Calculated properties

## MoSi2 (P4/mmm), on the lattice of MoAl2
HSE06 results
calculated band gap: 0.00 eV

## Y2AgAuTe (P-6m2, No. 187)
HISS results
calculated band gap: 0.00 eV

## ZrAgGa2 (P4/mmm, No. 123), at a pressure of 3 GPa
r2SCAN results
calculated band gap: 0.00 eV

## RbCd4P2As (R-3m, No. 166), +1.5% isotropic strain within the (0001) plane
HSE06 results
calculated band gap: 0.46 eV

## Ga7P3As3Sb (R3m)
GW (G0W0 from r2SCAN) results
calculated band gap: 0.87 eV

## WTi3C4 (I4/mmm, No. 139)
HSE06 results
calculated band gap: 0.00 eV

## InGaMgO4 (R3m)
DD-RSH-CAM results
calculated band gap: 5.08 eV

## Ta5Ni2 (I4/mmm), on the lattice of Ta5Pd2
HISS results
calculated band gap: 0.00 eV

## La3CSn (Pm-3m, No. 221)
r2SCAN results
calculated band gap: 0.00 eV

## PtCu (P4/mmm, No. 123), constrained to the PtPd lattice
HSE06 results
calculated band gap: 0.00 eV

## Pd4Ag3 (I4/mmm, No. 139)
HISS results
calculated band gap: 0.00 eV

## PbMgZn2Se2Te2 (Cm, No. 8)
AM05 results
calculated band gap: 1.03 eV

## Se2S (C2, No. 5)
LMBJ results
calculated band gap: 1.78 eV

## ZrSn2S2Se4 (P-3m1, No. 164)
HISS results
calculated band gap: 1.15 eV

## MnPt5 (P2/m, No. 10)
PBEsol results
calculated band gap: 0.00 eV

## SrPbHf2O6 (Imm2, No. 44), uniaxial ε_[001] = +2%, ε⊥ = 0
r2SCANh results
calculated band gap: 4.70 eV